Computed values

The (110) surface of NaTaN2 (I-42d) (3.8 Å film) was studied in HSE06, where its ionization potential equals 4.51 eV. Within vdW-DF2, a sheet of CaFAt (P4/nmm) (2 layers) is found to have an ionization potential of 6.00 eV.